{"formula": "Mg2Al2Se4S", "sg": "P-3m1", "case": "at 600 K", "xc": "r²SCAN+rVV10", "cubic forces at classical thermal displacements percent of harmonic": 27, "four phonon percent of heat carrying phonons scattering": 15, "tunnelling percent of conductivity": 8}
{"formula": "ordered Mg0.5Cd0.5Te", "sg": "P3m1, No. 156", "case": "at a temperature of 300 K", "xc": "r²SCAN+rVV10", "cubic forces at classical thermal displacements percent of harmonic": 24, "four phonon percent of heat carrying phonons scattering": 25, "tunnelling percent of conductivity": 1}
{"formula": "BaSb2F12 (barium hexafluoroantimonate)", "sg": "P-1, No. 2", "case": "at a temperature of 300 K", "xc": "r²SCAN+rVV10", "cubic forces at classical thermal displacements percent of harmonic": 17, "four phonon percent of heat carrying phonons scattering": 16, "tunnelling percent of conductivity": 20}
{"formula": "BaNiP2O7", "sg": "P-1", "case": "at 300 K", "xc": "r²SCAN+U", "cubic forces at classical thermal displacements percent of harmonic": 13, "four phonon percent of heat carrying phonons scattering": 14, "tunnelling percent of conductivity": 9}
{"formula": "NiAlCrO4", "sg": "P4_122, No. 91", "case": "at a temperature of 300 K", "xc": "r²SCAN+U", "cubic forces at classical thermal displacements percent of harmonic": 14, "four phonon percent of heat carrying phonons scattering": 2, "tunnelling percent of conductivity": 1}
{"formula": "PtGaO4", "sg": "I41md", "case": "at 600 K", "xc": "r2SCAN", "cubic forces at classical thermal displacements percent of harmonic": 17, "four phonon percent of heat carrying phonons scattering": 8, "tunnelling percent of conductivity": 5}
{"formula": "samarium orthoaluminate perovskite", "case": "at a temperature of 300 K", "xc": "r2SCAN", "cubic forces at classical thermal displacements percent of harmonic": 12, "four phonon percent of heat carrying phonons scattering": 6, "tunnelling percent of conductivity": 8}
{"formula": "SiSe (silicon monoselenide)", "sg": "Cmc2_1, No. 36", "case": "at a temperature of 600 K", "xc": "r²SCAN+rVV10", "cubic forces at classical thermal displacements percent of harmonic": 22, "four phonon percent of heat carrying phonons scattering": 25, "tunnelling percent of conductivity": 2}
{"formula": "Sm2O2S (samarium oxysulfide)", "sg": "P-3m1, No. 164", "case": "at a temperature of 600 K", "xc": "r2SCAN", "cubic forces at classical thermal displacements percent of harmonic": 21, "four phonon percent of heat carrying phonons scattering": 8, "tunnelling percent of conductivity": 2}
{"formula": "SbTe", "sg": "P-3m1, No. 164", "case": "at a temperature of 300 K", "xc": "r²SCAN+rVV10", "cubic forces at classical thermal displacements percent of harmonic": 21, "four phonon percent of heat carrying phonons scattering": 13, "tunnelling percent of conductivity": 12}
{"formula": "Cs3SbO3", "sg": "P2_13, No. 198", "case": "at a temperature of 300 K", "xc": "r²SCAN+rVV10", "cubic forces at classical thermal displacements percent of harmonic": 25, "four phonon percent of heat carrying phonons scattering": 17, "tunnelling percent of conductivity": 26}
{"formula": "beta-tantalum metal", "sg": "P4_2/mnm, No. 136", "case": "at a temperature of 300 K", "xc": "r2SCAN", "cubic forces at classical thermal displacements percent of harmonic": 9, "four phonon percent of heat carrying phonons scattering": 3, "tunnelling percent of conductivity": 3}